According to LAK ΔSCF on r2SCAN geometries, an O atom (of a hydroxyl; neighbours Zn at 2.00 Å (which has 5 O), Zn at 2.07 Å (4 O), In at 2.16 Å (6 O); H at 0.994 Å; 0.99 Å from the defect) at interstitial H (charge +1; as a hydroxyl; nearest metals Zn at 2.3 Å, Zn at 2.4 Å, Zn at 2.5 Å, In at 2.5 Å and In at 2.7 Å) in am-InGaZnO4 (remark: a learned potential made the glass; without the cell's charged background, about 0.2 eV higher per unit of positive charge) has a XPS chemical shift ΔEb of the O 1s level relative to its mean in the defect-free film of 1.24 eV.